VNiC [P42/mmc, No. 131] by DFT-r2SCAN → volumetric mass density 6.57 g/cm³, E_compound − E_competing phases 315 meV per atom, cohesive energy 5.74 eV atom⁻¹, total DOS at the Fermi energy 0.30 per eV per atom
rammelsbergite (nickel diarsenide) [Pnnm, No. 58] by r²SCAN+rVV10 → volumetric mass density 7.17 g/cm³, cohesive energy 3.98 eV atom⁻¹, total DOS at the Fermi energy 0.384 per eV per atom [lab value: density = 7.1 g/cm³ (rammelsbergite, specific gravity of natural mineral, ±0.1)]
Cs2CaTe2 [Ibam] by r²SCAN+rVV10 → volumetric mass density 3.80 g/cm³, E_compound − E_competing phases 46 meV per atom, cohesive energy 3.24 eV atom⁻¹
BaInAlSi [P1, No. 1] by DFT-r2SCAN → volumetric mass density 4.62 g/cm³, E_compound − E_competing phases 72 meV per atom, cohesive energy 3.58 eV atom⁻¹, total DOS at the Fermi energy 0.08 per eV per atom
TaRh [P4/mmm, No. 123] by DFT-r2SCAN → volumetric mass density 15.10 g/cm³, cohesive energy 7.20 eV atom⁻¹, total DOS at the Fermi energy 0.706 per eV per atom
MnP-type iron arsenide by DFT-r2SCAN → volumetric mass density 7.75 g/cm³, E_compound − E_competing phases 0 meV per atom, cohesive energy 3.87 eV atom⁻¹, total DOS at the Fermi energy 0.07 per eV per atom [lab value: density = 7.83 g/cm³]
Ruddlesden-Popper Ba2ZrO4 [I4/mmm] by DFT-r2SCAN → volumetric mass density 6.02 g/cm³, cohesive energy 6.40 eV atom⁻¹
Mo2Sb3P2 [P1, No. 1] by r²SCAN+rVV10 → volumetric mass density 6.80 g/cm³, E_compound − E_competing phases 45 meV per atom, cohesive energy 4.30 eV atom⁻¹, total DOS at the Fermi energy 0.32 per eV per atom
Cs15V(PO4)4Se4 [I-4, No. 82] by DFT-r2SCAN → volumetric mass density 4.31 g/cm³, cohesive energy 4.18 eV atom⁻¹
Sc7Pd3H5 [P63mc, No. 186] by DFT-r2SCAN → volumetric mass density 4.77 g/cm³, cohesive energy 4.09 eV atom⁻¹, total DOS at the Fermi energy 0.564 per eV per atom
Na3MgTaO5 [P-1, No. 2] by r²SCAN+rVV10 → volumetric mass density 5.28 g/cm³, E_compound − E_competing phases 22 meV per atom, cohesive energy 5.41 eV atom⁻¹
MgZnBeO3 [Pmn21, No. 31] by DFT-r2SCAN → volumetric mass density 4.47 g/cm³, E_compound − E_competing phases 87 meV per atom, cohesive energy 5.03 eV atom⁻¹
NbInSn [P-1, No. 2] by DFT-r2SCAN → volumetric mass density 8.02 g/cm³, E_compound − E_competing phases 20 meV per atom, cohesive energy 4.14 eV atom⁻¹, total DOS at the Fermi energy 0.45 per eV per atom
NdFeTe3 [Pmc21, No. 26] by r²SCAN+rVV10 → volumetric mass density 6.74 g/cm³, E_compound − E_competing phases 110 meV per atom, total DOS at the Fermi energy 0.34 per eV per atom
TlCuCd3Zn7Co2S13 [Cm, No. 8] by DFT-r2SCAN → volumetric mass density 4.75 g/cm³, E_compound − E_competing phases 45 meV per atom, cohesive energy 3.25 eV atom⁻¹
CaMnTiN3 [Pmmn, No. 59] by DFT-r2SCAN → volumetric mass density 4.39 g/cm³, E_compound − E_competing phases -6 meV per atom, cohesive energy 5.36 eV atom⁻¹
Zr2Re3Zn [P63/mmc] by DFT-r2SCAN → volumetric mass density 13.12 g/cm³, cohesive energy 6.31 eV atom⁻¹, total DOS at the Fermi energy 0.49 per eV per atom
Ag(HF)(NO3) [P212121] by DFT-r2SCAN → volumetric mass density 3.93 g/cm³, E_compound − E_competing phases 20 meV per atom, cohesive energy 3.44 eV atom⁻¹
LiTi2VS4 [P-3m1, No. 164] by DFT-r2SCAN → volumetric mass density 3.70 g/cm³, E_compound − E_competing phases 34 meV per atom, cohesive energy 4.95 eV atom⁻¹, total DOS at the Fermi energy 0.33 per eV per atom
W7Ge [P4/mmm, No. 123] by DFT-r2SCAN → volumetric mass density 18.01 g/cm³, cohesive energy 7.30 eV atom⁻¹, total DOS at the Fermi energy 0.508 per eV per atom
ZnGa2S4 [Imma] by DFT-r2SCAN → volumetric mass density 4.24 g/cm³, E_compound − E_competing phases 161 meV per atom, cohesive energy 3.44 eV atom⁻¹ [lab value: ZnGa2S4 (I-4): density = 3.7 g/cm³]
Ti2Si2O7 [C2/m, No. 12] by r²SCAN+U → volumetric mass density 3.60 g/cm³, E_compound − E_competing phases 3 meV per atom
SrCuMn2O5 [P1, No. 1] by r²SCAN+U → volumetric mass density 5.31 g/cm³, E_compound − E_competing phases 59 meV per atom, total DOS at the Fermi energy 0.10 per eV per atom
CuFeO2 [Pna21] by r²SCAN+U → volumetric mass density 5.27 g/cm³, E_compound − E_competing phases 101 meV per atom [lab value: CuFeO2 (delafossite, R-3m): density = 5.41 g/cm³]
Ba5Ti8ReO23 [P1, No. 1] by r²SCAN+U → volumetric mass density 5.93 g/cm³, E_compound − E_competing phases 46 meV per atom
PdAgGa2 [C2/m, No. 12] by DFT-r2SCAN → volumetric mass density 8.91 g/cm³, E_compound − E_competing phases 21 meV per atom, cohesive energy 3.48 eV atom⁻¹, total DOS at the Fermi energy 0.27 per eV per atom
Ca2PtGeP4 [P1, No. 1] by DFT-r2SCAN → volumetric mass density 4.62 g/cm³, E_compound − E_competing phases 72 meV per atom, cohesive energy 4.29 eV atom⁻¹, total DOS at the Fermi energy 0.02 per eV per atom
Co2NbMoS6 [C2/m, No. 12] by r²SCAN+rVV10 → volumetric mass density 5.09 g/cm³, E_compound − E_competing phases 44 meV per atom, cohesive energy 4.98 eV atom⁻¹, total DOS at the Fermi energy 0.09 per eV per atom
SrCu2Sn2Bi4 [P1, No. 1] by DFT-r2SCAN → volumetric mass density 7.93 g/cm³, E_compound − E_competing phases 34 meV per atom, cohesive energy 3.01 eV atom⁻¹, total DOS at the Fermi energy 0.20 per eV per atom
SbSe2 [C2/m], no spin by r²SCAN+rVV10 → volumetric mass density 5.27 g/cm³, cohesive energy 2.95 eV atom⁻¹
GeTeSe [P21/m, No. 11] by vdW-DF3-opt2 → volumetric mass density 5.77 g/cm³, E_compound − E_competing phases 71 meV per atom, total DOS at the Fermi energy 0.05 per eV per atom [lab value: GeTeSe (β): density = 5.2 g/cm³ (after shock compression)]
SrY2O4 [Pnma] by DFT-r2SCAN → volumetric mass density 5.35 g/cm³, E_compound − E_competing phases -11 meV per atom, cohesive energy 6.68 eV atom⁻¹ [lab value: density = 5.28 g/cm³ (ceramic, 298 K, bulk density of sintered sample, 98.8% dense)]